With DFT (PBEsol), we obtain for AsIn3P2 (Pmm2) (+2% biaxial strain in the (001) plane) a strain-induced change in total energy of 5.258 meV atom⁻¹ and an avg. in-plane stress (+ = tension) of 1.557 GPa.
With PBE+D3(BJ), we obtain for TaWSe2Te2 (P3m1) (+1.5% biaxial strain in the (0001) plane) a strain-induced change in total energy of 3.317 meV atom⁻¹ and an avg. in-plane stress (+ = tension) of 1.952 GPa.
Calculations on LuNbO8Si2 (I-4m2) (+3% biaxial strain in the (001) plane) with DFT (PBE) yield a strain-induced change in total energy of 19.23 meV atom⁻¹ and an avg. in-plane stress (+ = tension) of 8.521 GPa.
Calculations on CdS2Zn (P-4m2) (-0.5% biaxial strain in the (110) plane) with RPBE yield a strain-induced change in total energy of 0.239 meV atom⁻¹ and an avg. in-plane stress (+ = tension) of -0.301 GPa.
Calculations on Al2GaO6Sc (R3) (+3.38% shear strain between [1-100] and [0001]) with DFT (r2SCAN) yield a strain-induced change in total energy of 3.556 meV atom⁻¹ and a shear stress component of 3.471 GPa.
With MACE-MPA-0 (machine-learned potential), we obtain for Bi2O6Zn (Pmn21) (+1.2% uniaxial strain along [010]) a strain-induced change in total energy of 0.520 meV atom⁻¹ and a uniaxial stress (+ tensile, − compressive) of 0.975 GPa.
With GFN1-xTB (tight binding), we obtain for zinc-blende InP (F-43m) (+0.5% biaxial strain in the (001) plane) a strain-induced change in total energy of 0.316 meV atom⁻¹ and an avg. in-plane stress (+ = tension) of 0.381 GPa.
Calculations on O3TiV (R-3) (+2% biaxial strain in the (0001) plane, other dimensions held) with SevenNet-0 (machine-learned potential) (remark: not the ground state) yield a strain-induced change in total energy of 8.934 meV atom⁻¹ and an avg. in-plane stress (+ = tension) of 6.358 GPa.
Calculations on tiemannite (mercury(II) selenide) (+4.5% biaxial strain in the (001) plane) with DFT (r2SCAN) yield a strain-induced change in total energy of 11.90 meV atom⁻¹ and an avg. in-plane stress (+ = tension) of 1.422 GPa.
Calculations on AgCu5Sn2 (Pm) (+1.6% uniaxial strain along [001]) with SevenNet-0 (machine-learned potential) yield a strain-induced change in total energy of 0.595 meV atom⁻¹ and a uniaxial stress (+ tensile, − compressive) of 0.761 GPa.
Calculations on Ti2TaNb3N6 (Cm) (+2.4% biaxial strain in the (100) plane, other dimensions held) with DFT (PBE) (remark: doubtful) yield a strain-induced change in total energy of 25.33 meV atom⁻¹.
With revPBE, we obtain for cubic BaTiO3 (Pm-3m) (-0.8% biaxial strain in the (001) plane) a strain-induced change in total energy of 1.442 meV atom⁻¹ and an avg. in-plane stress (+ = tension) of -2.308 GPa.